Relaxed structures from a DFT study of Y on Ge's site next to interstitial H in GeO2 (P3121)

They can include metastable forms, forms that only their symmetry keeps from distorting, and reference structures, such as a clean host or a free molecule. Many lattices were held, and may come from another functional. Learned potentials proposed many of the starting structures, and made any amorphous part.

A supercell with the defect (41 Ge, 1 H, 84 O and 1 Y atoms, charge +1, net moment 1 μB), relaxed in HSE06:
127
Lattice="-2.4936 4.3191 -11.3491 12.4682 -4.3191 0 -9.9746 -8.6383 0" pbc="T T T"
Ge -3.664 -6.195 -11.308
Ge -1.117 -1.974 -11.338
Ge -6.105 -1.915 -11.333
O -9.184 -4.816 -10.938
O 0.682 -4.825 -10.856
O 3.268 -0.421 -10.863
O -4.287 -4.646 -10.83
O -6.716 -0.371 -10.838
O -1.758 -0.424 -10.788
O 8.223 -0.073 -10.703
O 1.263 -7.498 -10.056
O -1.25 -3.02 -9.961
O 3.724 -3 -9.98
O 1.27 1.268 -10.037
O -3.68 1.367 -10.008
O -3.902 -7.207 -9.914
O -6.273 -2.963 -9.949
Ge -10.1 -4.407 -9.505
Ge -0.257 -4.357 -9.457
Ge 4.761 -4.289 -9.461
Ge 2.3 -0.025 -9.474
Ge -5.267 -4.285 -9.434
Ge -2.759 -0.035 -9.39
Ge 7.136 0.125 -9.413
O 3.753 -5.624 -8.979
O 6.141 -1.234 -8.952
O -1.163 2.934 -8.99
O -6.317 -5.566 -8.903
O -1.288 -5.64 -8.92
O -3.765 -1.352 -8.924
O 1.252 -1.306 -8.947
O -9.12 -3.945 -8.154
O -4.251 -3.924 -8.06
O 0.789 -3.93 -8.135
O 5.753 -3.865 -8.095
O 3.27 0.42 -8.1
O -1.788 0.415 -8.027
O -1.941 -8.176 -7.947
Ge -6.114 -6.672 -7.568
Ge 3.922 -6.705 -7.626
Ge 1.388 -2.392 -7.592
Ge 6.331 -2.302 -7.594
Ge -1.106 1.949 -7.554
Ge -1.174 -6.688 -7.525
Ge -3.625 -2.401 -7.526
O 0.487 -7.01 -7.11
O -6.916 -2.598 -7.075
O 3.02 -2.648 -7.052
O 7.992 -2.524 -7.103
O -4.475 -6.88 -7.043
O -1.976 -2.613 -7.022
O 0.515 1.671 -7.009
O 3.025 -6.099 -6.262
O 0.515 -10.297 -6.23
O -6.963 -6.092 -6.156
O -4.457 -1.693 -6.173
O 0.54 -1.73 -6.216
O 5.495 -1.711 -6.176
O -1.973 -5.971 -6.149
Ge 1.375 -6.317 -5.785
Ge 6.359 -6.25 -5.68
Ge -3.627 -6.225 -5.67
Ge -1.093 -1.956 -5.672
Ge 3.857 -1.985 -5.679
Ge 8.843 -1.892 -5.719
Ge -8.602 -6.299 -5.646
O 0.686 -4.783 -5.357
O 3.259 -9.062 -5.165
O -4.248 -4.684 -5.165
O 5.71 -4.712 -5.206
O 3.157 -0.48 -5.157
O -1.724 -9.005 -5.147
O -1.687 -0.418 -5.11
O 8.73 -2.978 -4.351
O -3.768 -7.298 -4.299
O 1.255 -7.293 -4.342
O -6.271 -2.985 -4.304
O -1.127 -2.993 -4.274
O 3.716 -3.029 -4.277
O -8.763 -7.347 -4.248
Ge -0.154 -4.377 -3.892
Ge -2.737 -8.598 -3.788
Ge 2.277 -8.584 -3.813
Ge -5.231 -4.277 -3.785
Ge 4.805 -4.311 -3.775
Ge 9.681 -4.322 -3.825
Ge 2.268 0.008 -3.756
O 1.243 -9.895 -3.301
O -6.253 -5.592 -3.28
O 8.648 -5.592 -3.289
O 6.235 -1.279 -3.266
O -1.216 -5.574 -3.238
O 3.777 -5.603 -3.24
O 1.258 -1.235 -2.991
O 1.122 -4.094 -2.712
O 5.894 -3.916 -2.476
O -6.658 -8.213 -2.44
O -1.746 -8.186 -2.414
O 3.226 -8.209 -2.404
O -4.232 -3.895 -2.417
O 10.687 -3.84 -2.414
Ge 1.835 -2.649 -2.122
Ge 1.256 -10.87 -1.888
Ge -6.087 -6.657 -1.919
Ge -1.127 -6.659 -1.879
Ge 3.882 -6.681 -1.879
Ge -3.563 -2.365 -1.916
Ge 6.459 -2.369 -1.926
O 3.466 -2.683 -1.568
O -1.909 -2.416 -1.515
O 5.507 -6.958 -1.357
O 0.513 -6.911 -1.36
O 8.109 -2.555 -1.414
O -4.471 -6.892 -1.35
O 2.805 -11.453 -1.245
Y -0.679 -0.909 -0.834
O -7.055 -6.05 -0.6
O 8.023 -6.036 -0.551
O 1.005 -2.365 -0.563
O -4.274 -10.379 -0.474
O 0.46 -10.188 -0.516
O -1.971 -5.996 -0.508
O 3.002 -6.008 -0.523
H 0.892 -3.236 -0.105
Ge 3.823 -10.666 -0.006
Ge 6.4 -6.278 -0.02
Ge 4.044 -1.996 -0.041
